First-principles data

## Cs2US4 (space group I4/mmm)
r2SCAN shifted to the HSE06 gap with spin–orbit coupling results
calculated absorption onset relative to the band gap: 0.03 eV
lowest photon energy with direct absorption coefficient α_dir ≥ 10 μm⁻¹: 1.39 eV
optical absorption coefficient for vertical transitions at a wavelength of 589 nm: 12 per μm
ideal solar cell efficiency η (thickness L = 0.5 μm, direct absorption): 31.2 %

## Ga4NiSr2Zn3 (space group P-4m2)
r²SCAN results
hyperbolic spectral bandwidth Δ(ħω): 0.00 eV
mean interband ε″ (800–2500 nm): 33

## CsAlF4·2H2O (space group C2/c)
r2SCAN shifted to the HSE06 gap results
refractive index along the b axis at 589 nm: 1.43
principal refractive index at 589 nm (axis nearly normal to the ab plane): 1.44
index of refraction at 589 nm along a principal axis tilted 10° from a: 1.45

## Cs3Mn2H9 (space group P63/mmc)
HSE results
calculated lowest direct bandgap: 2.34 eV

## AuGeInSe3 (space group Cmcm)
r2SCAN shifted to the HSE06 gap results
RI (long-wavelength limit): 3.59
high-frequency dielectric constant ε∞: 12.9
index of refraction n for 589 nm light: 5.10
long-wavelength Δn: 0.446
birefringence (λ = 589 nm): 1.297
lowest photon energy with direct absorption coefficient α_dir ≥ 1 μm⁻¹: 1.49 eV

## AcPaMoO6 (space group Pc)
r²SCAN results
depth of the other spin channel's band edge below the valence band maximum: 2.23 eV
width of the fully spin-polarized energy window above the CBM: 0.50 eV

## AsSe2 (space group P21)
r2SCAN+rVV10 results
[101] hole mass: 0.81 m₀
mh* along b: 0.96 m₀
hole effective mass at 6° from [10−1]: 1.8 m₀

## CuNi6Sb (space group P-6m2)
r²SCAN results
remark: metallic, and in good metals electrons carry most of the heat
B/G: 2.63
longitudinal wave speed cL: 5.48 km/s
speed of sound (transverse waves): 2.75 km/s
average acoustic velocity: 3.09 km/s
TD: 405 K
amorphous limit of the lattice thermal conductivity: 1.2 W/(m·K)

## FeO4Y (space group I41/amd)
r2SCAN+U results
distance between the nearest iron and oxygen atoms: 1.71 angstrom
distance between the nearest yttrium and oxygen atoms: 2.33 angstrom

## Cl3RbZn (space group Cmc21)
r2SCAN+rVV10 results
calculated band-gap energy: 4.98 eV

## Al4LaPd6 (space group P-6m2)
r²SCAN results
unscreened plasma frequency: 4.05 eV
rms electron group velocity at EF: 4.59 ×10⁵ m/s
ρ0λ product: 15.0 ×10⁻¹⁶ Ω m²
smallest intraband plasma frequency: 3.76 eV
plasma frequency along the direction where it is highest: 4.57 eV
resistivity × MFP along the best axis: 11.5 ×10⁻¹⁶ Ω m²

## AuBi2Te (space group R-3m)
r2SCAN+rVV10 results
mean Au Bader volume: 26.0 Å^3
mean Bi Bader volume: 26.6 Å^3
mean Te Bader volume: 35.2 Å^3

## CsTa(AsO4)2 (space group C2/m)
HSE results
calculated band-gap energy: 4.91 eV

## Pt2Zn3 (space group C2/m)
r²SCAN results
unscreened plasma frequency: 6.83 eV
rms electron group velocity at EF: 9.15 ×10⁵ m/s
ρ0λ product: 9.94 ×10⁻¹⁶ Ω m²
smallest intraband plasma frequency: 5.91 eV
plasma frequency along the direction where it is highest: 7.47 eV
resistivity × MFP along the best axis: 8.66 ×10⁻¹⁶ Ω m²

## BiCl4I (space group C2/c)
r2SCAN shifted to the HSE06 gap with spin–orbit coupling results
RI (long-wavelength limit): 2.16
high-frequency dielectric constant ε∞: 4.65
index of refraction n for 589 nm light: 2.32
long-wavelength Δn: 0.400
birefringence (λ = 589 nm): 0.460
lowest photon energy with direct absorption coefficient α_dir ≥ 1 μm⁻¹: 2.59 eV

## AlCu4Mg (space group F-43m)
r²SCAN results
shear modulus μ: 40.5 GPa
Young modulus: 110 GPa
Poisson's ratio (μ): 0.35
mass per unit volume: 6.34 g/cc
bulk modulus (K): 124 GPa
A^U: 0.48